## F6RaRh [R-3m]
r2SCAN results
net spin moment: 0.1 μB per atom

## Co2Ga2La3N3 [I4/mmm]
r2SCAN results
net spin moment: 0.0 μB per atom

## CsF8Hg2 [Immm]
r2SCAN results
net spin moment: 0.0 μB per atom

## AtBi2GdO4 [P4/mmm]
r2SCAN results
net spin moment: 0.0 μB per atom

## CrEuO8P2 [C2/c]
r2SCAN+U results
net spin moment: 0.8 μB per atom

## In3Sc5 [P63/mcm]
r2SCAN results
net spin moment: 0.0 μB per atom

## CCuFeSc2 [P4/mmm]
r2SCAN results
net spin moment: 0.0 μB per atom

## CrIn2O8Sb [Cmmm]
r2SCAN+U results
net spin moment: 0.0 μB per atom

## Al9Mn3Sr [C2/m]
r2SCAN results
net spin moment: 0.0 μB per atom

## Br6KRbU [P-31c]
r2SCAN+U results
net spin moment: 0.2 μB per atom

## Co2IrRu [I-4m2]
r2SCAN results
net spin moment: 1.0 μB per atom

## AlTeY3 [C2/m]
r2SCAN+rVV10 results
net spin moment: 0.0 μB per atom

## CrO8S2Tl [C2/m]
r2SCAN+U results
net spin moment: 0.0 μB per atom

## Ni2In-type Co2Ge
r2SCAN results
net spin moment: 0.0 μB per atom

## Au4Rb10Se [R-3m]
r2SCAN results
net spin moment: 0.2 μB per atom

## CuPd2Ti3 [Cmmm]
r2SCAN results
net spin moment: 0.0 μB per atom

## LaCoZn [P-62m]
r2SCAN results
net spin moment: 0.0 μB per atom

## CNaNpO5 [Pmn21]
r2SCAN+U results
net spin moment: 0.2 μB per atom

## ordered Ba0.5Sr0.5Fe2O4 [P-31m]
r2SCAN+U results
net spin moment: 0.0 μB per atom

## Co3V [P63/mmc]
r2SCAN results
net spin moment: 0.5 μB per atom

## AlBr6Cu2 [C2/m]
r2SCAN+U+rVV10 results
net spin moment: 0.0 μB per atom

## Cl8Hg2Pu [P-1]
r2SCAN+rVV10 results
net spin moment: 0.4 μB per atom

## RbUS3 [Pm-3m]
r2SCAN+rVV10 results
net spin moment: 0.0 μB per atom

## AmKSe4Si [P21]
r2SCAN+rVV10 results
net spin moment: 0.9 μB per atom

## Sc2ZrAs2 [P4/mbm]
r2SCAN results
net spin moment: 0.0 μB per atom

## Ca2Ir3O8 [C2/m]
r2SCAN results
net spin moment: 0.0 μB per atom

## CoCu2F9 [C2/m]
r2SCAN+U results
net spin moment: 0.0 μB per atom

## H6PtPu [R-3m]
r2SCAN results
net spin moment: 0.0 μB per atom

## NpGe2F8 [C2/m]
r2SCAN+rVV10 results
net spin moment: 0.3 μB per atom

## Cr2Mn3Te8 [P-3m1]
r2SCAN+rVV10 results
net spin moment: 1.3 μB per atom

## Al2Co3Zr [P4/mmm]
r2SCAN results
net spin moment: 0.0 μB per atom

## CuS5Sn2U [Cmc21]
r2SCAN+rVV10 results
net spin moment: 0.0 μB per atom